Computed values

Formula  Space group  Case  Method  Remark  Surface energy γ [J/m2]
La₂Cu₂O₅ (100) surface  Pbam, #55  8.1 Å film  r2SCAN  -  1.6
Mg5In  Amm2  (100) surface, 9.7 Å film  LDA  doubtful: it includes the strain energy of another functional's geometry  0.8
Si4C  I41/amd  (110) surface, 9.9 Å film  HSE06  doubtful: it includes the strain energy of another functional's geometry  1.3
Pd₃Au₄ (010) surface  Immm, #71  7.9 Å film  optB88-vdW  doubtful: it includes the strain energy of another functional's geometry  1.5
HgZn₃S₄ (112̄0) surface  P3m1, #156  9.6 Å film  r²SCAN+rVV10  doubtful: it includes the strain energy of another functional's geometry  0.5
L10 FeNi (110) surface  -  10.5 Å film  EAM (force field)  -  1.7
Zr4PtGa  I422  (100) surface, 10.0 Å film  r2SCAN  -  2.0
UNiSb₂ (101) surface  P4/nmm, #129  7.7 Å film  MACE-MPA-0 (machine-learned potential)  -  0.8
TaRu2Fe  Fm-3m  (110) surface, 8.6 Å film  vdW-DF2  -  2.0
Ni₃Sn₂ (101̄1) surface  R3̄m, #166  13.2 Å film  LDA  doubtful: it includes the strain energy of another functional's geometry  1.4
Ti₃Ru₂Pt (101) surface  P4/mmm, #123  5.9 Å film  vdW-DF3-opt1  doubtful: it includes the strain energy of another functional's geometry  2.7
HfPo (001) surface  Fm3̄m, #225  11.9 Å film  HSE06  doubtful: it includes the strain energy of another functional's geometry  -1.3
MgScNi (101) surface  P4/mmm, #123  9.1 Å film  LDA  doubtful: it includes the strain energy of another functional's geometry  1.6
Co₄InS₈ (001) surface  F4̄3m, #216  14.4 Å film  LDA  doubtful: it includes the strain energy of another functional's geometry  0.5
Zr2N2Te  P63/mmc  (11-20) surface, 7.3 Å film  HSE06  doubtful: it includes the strain energy of another functional's geometry  1.0
Ni₂In₃ (112̄0) surface  P3̄m1, #164  8.7 Å film  r²SCAN+rVV10  doubtful: it includes the strain energy of another functional's geometry  1.3
Sc2AgGa2  P4/mbm  (100) surface, 13.4 Å film  r²SCAN+D3(BJ)-ATM  -  1.8
corundum-type indium sesquioxide (112̄0) surface  R3̄c, #167  5.5 Å film  r²SCAN+rVV10  -  1.7
Ti₃RuZn₂ (101) surface  P4/mmm, #123  8.8 Å film  PBEsol  -  2.4
Cs2NiPo2  Immm  (100) surface, 7.9 Å film  PET-MAD-S 1.6 (machine-learned potential)  -  0.4
In3AlAs4  P3m1  (11-20) surface, 10.5 Å film  HISS  doubtful: it includes the strain energy of another functional's geometry  0.6
MgScIr2Ga2  P-3m1  (11-20) surface, 8.7 Å film  HSE06  doubtful: it includes the strain energy of another functional's geometry  1.7
Fe₂Ir (110) surface  C2/m, #12  7.9 Å film  HSE06  doubtful: it includes the strain energy of another functional's geometry  2.5
Hf₂GaN (101̄0) surface  P6₃/mmc, #194  11.0 Å film  rev-vdW-DF2  doubtful: it includes the strain energy of another functional's geometry  2.6
In₂STe₂ (100) surface  Imm2, #44  6.5 Å film  r²SCAN+D4  -  0.5
CrIrNi (010) surface  P2₁/m, #11  6.2 Å film  PBEsol  -  2.8
Ta₅Co (100) surface  C2/m, #12  4.8 Å film  HSE12s  doubtful: it includes the strain energy of another functional's geometry  2.5
calcium zirconium oxide (CaZrO₃)  R3̄, #148  (101̄1) face, 9.2 Å film  HSE06  -  1.3
Mn₂CrGeN (100) surface  I4/mcm, #140  7.8 Å film  r2SCAN  doubtful  1.1
Mg₂IrSi₂ (100) surface  P4/mbm, #127  15.5 Å film  MS1  doubtful: it includes the strain energy of another functional's geometry  1.7
CaCo2SiP  I4mm  (100) surface, 5.7 Å film  r²SCAN+rVV10  -  2.0
LuNi  Pnma  (010) surface, 6.0 Å film  HSE06  doubtful: it includes the strain energy of another functional's geometry  1.4